DFT results

Within DFT (PBEsol), Ge_Si in tetragonal RhRuSi₂Sr₂ (space group No. 115) (with 6.25% germanium) is found to have an a-axis length of 4.174 Å, a c lattice constant of 7.814 Å, a ⟨d⟩ from the doped site to its 4 NNs of 2.480 Å and a relative change in mean atomic volume of 0.643 %.